First-principles data

We ran r²SCAN on a Zn atom (bonded to 4 O at 1.93 to 2.01 Å) in amorphous InGaZnO4 of low density (5.24 g/cm³) (defect-free, quenched sample 5) (remark: such values missed their lab check; a learned potential made the glass; the sign means little, as η is near 1) and found that its quadrupole coupling C_Q of ⁶⁷Zn is 10.5 MHz and its field-gradient asymmetry η is 0.90. When a Zn atom (bonded to 5 O at 1.92 to 2.42 Å) in amorphous indium zinc oxide with an atomic In:Zn ratio of 1:5 (non-defective cell, melt-quench realization 1) is calculated with r²SCAN (remark: such values missed their lab check; a learned potential made the glass), the quadrupole coupling C_Q of ⁶⁷Zn is 16.6 MHz and the field-gradient asymmetry η is 0.51. We ran HSE06 on r2SCAN geometries on a Zn atom (bonded to 4 O; 3.06 Å from the defect) at an O vacancy (charge +2; the missing O was bonded to 1 In and 3 Zn; nearest metals In at 2.1 Å, Zn at 2.3 Å, Zn at 2.7 Å, Zn at 3.1 Å and Zn at 3.2 Å) in amorphous indium zinc oxide with an atomic In:Zn ratio of 1:3 (remark: such values missed their lab check; a learned potential made the glass) and found that its quadrupole coupling C_Q of ⁶⁷Zn is 15.8 MHz. We ran r²SCAN on a Zn atom (bonded to 5 O at 2.00 to 2.19 Å) in amorphous In-Ga-Zn oxide (In:Ga:Zn = 3:1:2) (defect-free, quenched sample 4) (remark: such values missed their lab check; a learned potential made the glass) and found that its quadrupole coupling C_Q of ⁶⁷Zn is 13.5 MHz and its field-gradient asymmetry η is 0.52. When a Zn atom (bonded to 4 O; 3.62 Å from the defect) at an O vacancy holding one H (charge +1; as H on metal; the missing O was bonded to 2 Ga and 1 Zn; nearest metals Ga at 1.8 Å, Zn at 2.0 Å, Ga at 2.5 Å, Zn at 3.1 Å and Ga at 3.3 Å) in amorphous Ga-Zn oxide (Ga:Zn = 2:1) is calculated with r²SCAN (remark: such values missed their lab check; a learned potential made the glass), the quadrupole coupling C_Q of ⁶⁷Zn is 26.3 MHz and the field-gradient asymmetry η is 0.89. We ran HSE06 on r2SCAN geometries on a Zn atom (bonded to 4 O; 2.44 Å from the defect) at interstitial H (charge +1; as a hydroxyl; nearest metals Zn at 2.4 Å, Zn at 2.6 Å, Zn at 2.6 Å, In at 2.7 Å and In at 2.8 Å) in amorphous indium zinc oxide with an atomic In:Zn ratio of 1:2 (remark: such values missed their lab check; a learned potential made the glass) and found that its quadrupole coupling C_Q of ⁶⁷Zn is 34.6 MHz. We ran LAK on r2SCAN geometries on a Zn atom (bonded to 5 O; 2.86 Å from the defect) at interstitial H (charge +1; as a hydroxyl; nearest metals Ga at 2.4 Å, Zn at 2.6 Å, In at 2.6 Å, Ga at 2.7 Å and Zn at 2.9 Å) in amorphous oxide with a metal composition of In:Ga:Zn = 1:3:2 (remark: such values missed their lab check; a learned potential made the glass) and found that its quadrupole coupling C_Q of ⁶⁷Zn is 22.1 MHz. We ran HSE06 on r2SCAN geometries on a Zn atom (bonded to 4 O at 1.90 to 2.03 Å) in amorphous oxide with a metal composition of In:Ga:Zn = 1:3:6 (non-defective cell, melt-quench realization 1) (remark: such values missed their lab check; a learned potential made the glass) and found that its quadrupole coupling C_Q of ⁶⁷Zn is -13.0 MHz. When a Zn atom (bonded to 4 O; 2.82 Å from the defect) at an O vacancy (charge +2; the missing O was bonded to 3 In and 1 Ga; nearest metals Ga at 2.1 Å, In at 2.5 Å, In at 2.5 Å, In at 2.6 Å and Zn at 2.8 Å) in amorphous oxide with a metal composition of In:Ga:Zn = 4:1:1 is calculated with LAK on r2SCAN geometries (remark: such values missed their lab check; a learned potential made the glass), the quadrupole coupling C_Q of ⁶⁷Zn is 29.3 MHz. When a Zn atom (bonded to 4 O; 3.22 Å from the defect) at interstitial H (charge -1; as H on metal; nearest metals Zn at 1.7 Å, In at 1.8 Å, Zn at 2.6 Å, Ga at 3.2 Å and Zn at 3.2 Å) in amorphous In-Ga-Zn oxide (In:Ga:Zn = 1:1:4) is calculated with LAK on r2SCAN geometries (remark: such values missed their lab check; a learned potential made the glass; usually not the lowest form at this charge), the quadrupole coupling C_Q of ⁶⁷Zn is 16.0 MHz. When a Zn atom (bonded to 3 O and 1 H; to 4 O without the defect; 1.74 Å from the defect) at an O vacancy holding one H (charge +1; as H on metal; the missing O was bonded to 1 Ga and 3 Zn; nearest metals Zn at 1.5 Å, Zn at 2.1 Å, Zn at 2.1 Å, Ga at 2.4 Å and Zn at 3.4 Å) in amorphous gallium zinc oxide with an atomic Ga:Zn ratio of 1:5 is calculated with r²SCAN (remark: such values missed their lab check; a learned potential made the glass), the quadrupole coupling C_Q of ⁶⁷Zn is 16.3 MHz and the field-gradient asymmetry η is 0.19. We ran r2SCAN with semicore states on a Zn atom (bonded to 4 O at 1.86 to 2.01 Å) in amorphous oxide with a metal composition of In:Ga:Zn = 1:4:1 (non-defective cell, melt-quench realization 1) (remark: such values missed their lab check; a learned potential made the glass) and found that its quadrupole coupling C_Q of ⁶⁷Zn is -23.4 MHz. When a Zn atom (bonded to 4 O; 3.13 Å from the defect) at an O vacancy holding one H (charge +1; as H on metal; the missing O was bonded to 1 Ga and 2 Zn; nearest metals Zn at 1.7 Å, Zn at 1.8 Å, Ga at 2.6 Å, Zn at 3.1 Å and Ga at 3.2 Å) in amorphous oxide with a metal composition of In:Ga:Zn = 1:1:2 is calculated with HSE06 on r2SCAN geometries (remark: such values missed their lab check; a learned potential made the glass), the quadrupole coupling C_Q of ⁶⁷Zn is -28.9 MHz. When a Zn atom (bonded to 4 O; 2.45 Å from the defect) at interstitial H (charge -1; as a hydroxyl; nearest metals Zn at 2.4 Å, Zn at 2.5 Å, In at 2.5 Å, In at 2.9 Å and In at 3.3 Å) in amorphous oxide with a metal composition of In:Ga:Zn = 5:1:3 is calculated with HSE06 on r2SCAN geometries (remark: such values missed their lab check; a learned potential made the glass; it may ionize in a larger cell; metals trap two of the electrons, and in HSE06 such forms are almost never as stable as charge +1; includes a lasting rearrangement of the glass), the quadrupole coupling C_Q of ⁶⁷Zn is 18.5 MHz. When a Zn atom (bonded to 5 O; 2.37 Å from the defect) at interstitial H (charge -1; as a hydroxyl; nearest metals Zn at 2.4 Å, Zn at 2.4 Å, Zn at 2.5 Å, In at 2.7 Å and In at 3.0 Å) in amorphous indium zinc oxide with an atomic In:Zn ratio of 1:1 is calculated with r²SCAN (remark: such values missed their lab check; a learned potential made the glass; it may ionize in a larger cell; metals trap two of the electrons, and in HSE06 such forms are almost never as stable as charge +1), the quadrupole coupling C_Q of ⁶⁷Zn is 22.5 MHz and the field-gradient asymmetry η is 0.77. We ran LAK on r2SCAN geometries on a Zn atom (bonded to 4 O; 2.78 Å from the defect) at an O vacancy (charge 0; the missing O was bonded to 2 Ga and 2 Zn; nearest metals Ga at 1.6 Å, Ga at 1.7 Å, Zn at 2.6 Å, Zn at 2.8 Å and Zn at 3.3 Å) in amorphous Ga-Zn oxide (Ga:Zn = 1:2) (remark: such values missed their lab check; a learned potential made the glass; includes a lasting rearrangement of the glass) and found that its quadrupole coupling C_Q of ⁶⁷Zn is 33.5 MHz. When a Zn atom (bonded to 4 O; 3.52 Å from the defect) at an O vacancy holding one H (charge -1; as H on metal; the missing O was bonded to 3 In and 1 Ga; nearest metals Ga at 2.0 Å, In at 2.3 Å, In at 2.3 Å, In at 2.8 Å and Zn at 3.5 Å) in amorphous oxide with a metal composition of In:Ga:Zn = 3:2:1 is calculated with HSE06 on r2SCAN geometries (remark: such values missed their lab check; a learned potential made the glass; it may ionize in a larger cell; metals trap two of the electrons, and in HSE06 such forms are almost never as stable as charge +1; includes a lasting rearrangement of the glass; the sign means little, as η is near 1), the quadrupole coupling C_Q of ⁶⁷Zn is 20.4 MHz. When a Zn atom (bonded to 4 O; 3.09 Å from the defect) at an O vacancy holding two H (charge 0; as two H on metals; the missing O was bonded to 2 Ga and 2 Zn; nearest metals Ga at 1.9 Å, Zn at 2.3 Å, Zn at 2.7 Å, Zn at 3.0 Å and Ga at 3.0 Å) in amorphous gallium zinc oxide with an atomic Ga:Zn ratio of 1:1 is calculated with LAK on r2SCAN geometries (remark: such values missed their lab check; a learned potential made the glass), the quadrupole coupling C_Q of ⁶⁷Zn is 15.7 MHz. We ran r²SCAN on a Zn atom (bonded to 4 O; 3.95 Å from the defect) at interstitial H (charge -1; as a hydroxyl; nearest metals Zn at 2.3 Å, Zn at 2.4 Å, In at 2.5 Å, In at 2.7 Å and In at 3.3 Å) in amorphous oxide with a metal composition of In:Ga:Zn = 2:1:2 (remark: such values missed their lab check; a learned potential made the glass; metals trap two of the electrons, and in HSE06 such forms are almost never as stable as charge +1; includes a lasting rearrangement of the glass) and found that its quadrupole coupling C_Q of ⁶⁷Zn is -20.0 MHz and its field-gradient asymmetry η is 0.32. When a Zn atom (bonded to 4 O; 2.50 Å from the defect) at interstitial H (charge -1; as a hydroxyl; nearest metals Zn at 2.3 Å, Zn at 2.3 Å, Zn at 2.5 Å, In at 2.6 Å and Ga at 2.7 Å) in amorphous oxide with a metal composition of In:Ga:Zn = 5:1:6 is calculated with LAK on r2SCAN geometries (remark: such values missed their lab check; a learned potential made the glass; it may ionize in a larger cell; metals trap two of the electrons, and in HSE06 such forms are almost never as stable as charge +1; includes a lasting rearrangement of the glass), the quadrupole coupling C_Q of ⁶⁷Zn is -22.0 MHz. When a Zn atom (bonded to 4 O at 1.93 to 2.06 Å) in amorphous oxide with a metal composition of In:Ga:Zn = 3:1:1 (non-defective cell, melt-quench realization 2) is calculated with LAK on r2SCAN geometries (remark: such values missed their lab check; a learned potential made the glass), the quadrupole coupling C_Q of ⁶⁷Zn is 22.4 MHz. We ran r²SCAN on a Zn atom (bonded to 4 O; 3.53 Å from the defect) at interstitial H (charge +1; as a hydroxyl; nearest metals In at 2.3 Å, Zn at 2.5 Å, In at 2.6 Å, Zn at 3.0 Å and In at 3.1 Å) in amorphous oxide with a metal composition of In:Ga:Zn = 2:1:3 (remark: such values missed their lab check; a learned potential made the glass; the sign means little, as η is near 1) and found that its quadrupole coupling C_Q of ⁶⁷Zn is 9.1 MHz and its field-gradient asymmetry η is 0.90. We ran r²SCAN on a Zn atom (bonded to 4 O; 3.62 Å from the defect) at an O vacancy holding two H (charge +2; as one H on metal and a hydroxyl; the missing O was bonded to 1 In, 1 Ga and 1 Zn; nearest metals Ga at 1.8 Å, Zn at 2.1 Å, In at 2.1 Å, Ga at 3.0 Å and Zn at 3.6 Å) in amorphous In-Ga-Zn oxide (In:Ga:Zn = 2:1:1) (remark: such values missed their lab check; a learned potential made the glass; includes a lasting rearrangement of the glass) and found that its quadrupole coupling C_Q of ⁶⁷Zn is -35.4 MHz and its field-gradient asymmetry η is 0.56. We ran HSE06 on r2SCAN geometries on a Zn atom (bonded to 5 O; 2.38 Å from the defect) at interstitial H (charge +1; as a hydroxyl; nearest metals Zn at 2.4 Å, In at 2.5 Å, Zn at 2.5 Å, In at 2.6 Å and In at 2.6 Å) in amorphous oxide with a metal composition of In:Ga:Zn = 4:2:3 (remark: such values missed their lab check; a learned potential made the glass) and found that its quadrupole coupling C_Q of ⁶⁷Zn is -20.1 MHz.